compound; case; theory; remark; I_IR per cell (E ⊥ surface) [km/mol]
low-cristobalite SiO2(101) (single-silanol coverage: 4.9 nm⁻²); "band of the twist of CH2 bonded to two C (the lower in wavenumber of 2 such; one mode per cell) at the reacting site after the step Ru(chd)(CO)3 → Ru(chd)(CO)2* + CO (chd = 1,3-cyclohexadiene), cell area 1.6 nm²"; GGA-PBEsol; "not checked against measurements; the product may have lower forms"; 5.9
clean Si(001)-2×1; band of the bend of SiH bonded to Ge and two Si (2 modes per cell) at the reacting site after the step SiHCl3(g) → SiCl3* + H* (at the two atoms of one dimer (bare Si and bare Ge)), 2.4 nm² cell; rev-vdW-DF2; "not checked against measurements; the product may have lower forms"; 0.2
β-Si3N4(10-10) with 4.5 NH2 and 4.5 NH per nm²; band of the N-H stretch of NH bonded to two Si (5 modes per cell) at the reacting site before the step N-H* + HfCl4 → N-HfCl3* + HCl, 1.3 nm² cell; r2SCAN+rVV10; not checked against measurements; 17
bare Mo(110); band of the wag of CH2 bonded to C and three Mo (one mode per cell) at the reacting site before the step Et* → CH2=CH2* + H* (earlier: Et is adsorbed alone), 1.1 nm² cell; r2SCAN+rVV10; not checked against measurements; 1.7